Computed values

Within the study of adsorption in HSE06+D4 (starting from r2SCAN's structures), the (211) facet of CaCu₂O₄ (I4₁/a) is found to have a HSE06-D4 adsorption energy of OH of -0.90 eV.

The (100) surface of BiFeO3 (P4mm) was studied in the study of adsorption in HSE06+D4 (starting from r2SCAN's structures), where its HSE06-D4 adsorption energy of OH equals 0.76 eV.

The (010) facet of silver metaborate (Cc) was studied in the study of adsorption in HSE06+D4 (starting from r2SCAN's structures), where its HSE06-D4 adsorption energy of OH equals 1.608 eV.

The (010) facet of Ti₃C₂N (Immm) was studied in the study of adsorption in HSE06+D4 (starting from r2SCAN's structures), where its HSE06-D4 adsorption energy of OH equals -0.15 eV, its energy of adsorption of chlorine from D4-corrected HSE06 equals -0.89 eV and its HSE06-D4 adsorption energy of Cl relative to that of OH equals -0.74 eV.

The (210) surface of tetragonal BaTiO3 (P4mm) was studied in the study of adsorption in HSE06+D4 (starting from r2SCAN's structures), where its HSE06-D4 adsorption energy of OH equals 1.38 eV.